Calculated properties

| Compound | Space group | Case | Method | Remark | Result | experiment |
|---|---|---|---|---|---|---|
| Ca2Zn3Se4Te | Imm2 | - | HSE06 | - | calculated direct band gap 2.037 eV | - |
| Pb3ZnSn2S6 | C2/m, No. 12 | keeping the Pb3CdSn2S6 lattice | HISS+SOC | - | calculated direct band gap 0.973 eV | - |
| InAl5N4As2 | R3, No. 146 | - | HSE06 | - | calculated direct band gap 2.358 eV | - |
| MgCd2WO6 | R3, No. 146 | - | QSGW | - | calculated direct band gap 4.838 eV | - |
| NiPdAg2O4 | P2/m, No. 10 | (001) in-plane biaxial strain of +1% | PBE0 | - | calculated direct band gap 2.883 eV; elastic strain energy 1.511 meV/atom; average in-plane normal stress (+ tensile, − compressive) 1.972 GPa | - |
| SrSnF6 | R-3 | - | M06-2X | - | calculated direct band gap 11.53 eV | - |
| ZrS3 | P21/m, No. 11 | +2% strain along the [100] axis, no transverse cell relaxation | LDA | - | calculated direct band gap 1.040 eV | unstrained ZrS3 (ZrSe3 type, P21/m): smallest direct gap = 2.57 eV (single crystal, E perpendicular to b, optical absorption) |
| LuMgPO | R-3m, No. 166 | - | HSE06 | - | calculated direct band gap 2.712 eV | - |
| ferroelectric LiTaO3 | R3c, No. 161 | (0001) in-plane biaxial strain of +1.5% | AK13 | - | calculated direct band gap 4.293 eV | unstrained LiTaO3 (R3c): smallest direct gap = 4.9 eV (298 K) |
| La6MoO12 | R-3, No. 148 | at 4 gigapascals | M11-L | - | calculated direct band gap 2.712 eV | - |
| Sc3AlN4 | Pm-3m | - | GW (G0W0@HSE06) | - | calculated direct band gap 1.785 eV | - |
| Pb2AlTaO6 | P4/mmm | - | WC | - | calculated direct band gap 1.482 eV | - |
| B6P2AsSb3 | P3m1, No. 156 | (10-10) in-plane biaxial strain of -0.8% | r2SCAN | doubtful: the gap is so narrow that the bands may be crossed or inverted | calculated direct band gap 0.571 eV | - |
| Mg2CdHgSe4 | Pm | - | SCAN+rVV10 | - | calculated direct band gap 1.090 eV | - |
| MgLuAlO4 | Imma | +2% uniaxial strain along [010], other dimensions held | TM | - | calculated direct band gap 2.921 eV | - |
| Zn2GeSiSb3P | P1, No. 1 | keeping the Zn2GeSiSb3As lattice | PBEsol | doubtful: the gap is so narrow that the bands may be crossed or inverted | calculated direct band gap 0.255 eV | - |
| Cs2InAs | Amm2 | - | SCAN+rVV10 | - | calculated direct band gap 0.397 eV | - |
| RbKSeS | P3m1, No. 156 | - | r2SCAN | - | calculated direct band gap 1.704 eV | - |
| Ba2ScAsO6 | Fm-3m, No. 225 | - | GW (G0W0@HSE06) | - | calculated direct band gap 5.694 eV | - |
| SnPt2S2Se4 | C2/m, No. 12 | - | SCAN+rVV10 | - | calculated direct band gap 1.300 eV | - |
| SrZrF6 | P312, No. 149 | - | rev-vdW-DF2 | - | calculated direct band gap 7.074 eV | - |
| Rb2AsF5 | I4mm, No. 107 | - | rSCAN | - | calculated direct band gap 5.619 eV | - |
| Sn4SSeTe2 | R3m | +3.6% biaxial strain in the (11-20) plane | r2SCAN | doubtful: the cells may differ in a second way, such as a distortion that only some of them made, so their differences needn't come from the stated change | calculated direct band gap 0.418 eV | - |
| GaSF | R3m, No. 160 | at 6 gigapascals | DD-RSH-CAM | - | calculated direct band gap 5.934 eV | - |